Computed values

Crystal	Symmetry	Functional	Result
NpCeTl₂Se₄	P2/m, no. 10	r2SCAN+rVV10	electron density-of-states effective mass 7.2 m0; NC (300 K) 4.9e+20 per cm³; energy offset of the next same-spin conduction band 0.00 eV; separation between Ec↑ and Ec↓ 0.23 eV; density of states effective mass of holes 16 m0; 300 K effective density of valence-band states NV 1.5e+21 per cm³
PuLi₃Cl₇	Cm, no. 8	r2SCAN+rVV10	electron density-of-states effective mass 13 m0; NC (300 K) 1.2e+21 per cm³; energy offset of the next same-spin conduction band 0.05 eV; separation between Ec↑ and Ec↓ 1.05 eV; effective mass of holes 1.8 m0; density of states effective mass of holes 1.4 m0
PbCrPa2O8	Cmmm	r²SCAN	electron density-of-states effective mass 1.9 m0; NC (300 K) 6.5e+19 per cm³; energy offset of the next same-spin conduction band 0.00 eV; effective mass of holes 1.1 m0; density of states effective mass of holes 1.3 m0; 300 K effective density of valence-band states NV 3.6e+19 per cm³
Cs₇O₂Br₃	I4/mmm, no. 139	r2SCAN+rVV10	electron density-of-states effective mass 0.41 m0; NC (300 K) 6.6e+18 per cm³; energy separation to the next conduction band 0.54 eV; effective mass of holes 1.3 m0; density of states effective mass of holes 6.6 m0; 300 K effective density of valence-band states NV 4.3e+20 per cm³